α-Ge, hydrogen in an interstitial position (H(i)), at the measured lattice, charge -1, C3v symmetry, local vibrational mode: the 2nd highest of 2, a bend or wag of H across its bond to Ge, 2-fold degenerate
functional: r2SCAN
remark: the cell may be too small
H→D isotope shift of the defect's harmonic vibrational frequency: -215.8 cm⁻¹
ν(H)/ν(D) (harmonic, H → D at the defect): 1.408

single Ru adatom on Ru(0001) with the in-plane lattice compressed by 3% in both directions
functional: RPBE
remark: the same calculation in r2SCAN+rVV10 missed its lab check on metal adatoms; functionals disagree on its spin
adsorption energy referenced to the isolated gas-phase atom (negative if bound): -4.568 eV

the bcc W(001) / 8.3 Cl atoms per nm² / bcc W(001) junction, listed from the bottom up, close-packed rows parallel
functional: r2SCAN + Landauer transport
remark: this method missed its lab check on sharp joins of pure metals; an idealized interface; it has moments that may be an artifact
AR: 1.88 fΩ m²
1 − T̄ (T̄ = mean electron transmission probability): 62.4 %
G/A (Landauer): 0.3327 ×10¹⁵ S/m²

rutile SnO2 (P42/mnm), hydrogen–nitrogen complex (H(i)–N(O)), charge +1, spin 1/2, about Cs symmetry, nucleus: N with 3 Sn at 2.10 to 2.13 Å, part of the defect and with the most spin
functional: HSE06
remark: a lower, rearranged state exists
principal component of A(¹⁴N) with the smallest absolute value: -9.53 MHz
¹⁴N principal hyperfine coupling constant (middle by magnitude): -9.96 MHz
largest-magnitude principal component of the nitrogen-14 hyperfine interaction: 115 MHz
core polarisation term of the ¹⁴N isotropic HFCC: -43.1 MHz

gas-phase reaction TiEt(NMe2)3 → TiEt(NMe2)2 + NMe2
functional: a collision-limit estimate on CCSD(T)//PBE0-D3(BJ)
remark: not checked against measurements
upper-bound log10 k(p→∞) at 200 °C, with k in s⁻¹: -19.7
upper-bound log10 k(p→∞) at 300 °C, with k in s⁻¹: -12.7
upper-bound log10 k(p→∞) at 400 °C, with k in s⁻¹: -7.8

Mo(110), with half a layer of O in threefold hollows (2×1), O atom (bonded to Ru, and to 3 Mo of the surface; one of 3 alike) of intact adsorbed RuO4, coverage 0.89 per nm²
functional: RPBE ΔSCF on r2SCAN+rVV10 geometries
remark: its lab check passed, but had no case like this; partly dissociated, with a bond stretched by over 18%; at best metastable, as a reacted form is lower; a bond of the surface opens
O 1s core-level binding energy (CLBE, Fermi-level reference, aligned to one measured peak): 530.65 eV

Cr_S point defect in suspended monolayer 2H-MoS2
functional: HSE06
remark: may be a broken-symmetry spin state; such sites, shapes and spins missed their lab check
total spin moment, charge state 0: 4 μB
total spin moment, charge state -1: 3 μB

C14 Laves phase BaMg2, r2SCAN structure
functional: r2SCAN
ballistic-limit conductance per cross-sectional area, current crossing the (0001) plane: 0.180 ×10¹⁵ S/m²
ballistic-limit conductance per cross-sectional area, current crossing the (10-10) plane: 0.367 ×10¹⁵ S/m²
ballistic-limit conductance per cross-sectional area, current crossing the (11-20) plane: 0.376 ×10¹⁵ S/m²
ballistic-limit conductance per cross-sectional area, current crossing the (10-11) plane: 0.340 ×10¹⁵ S/m²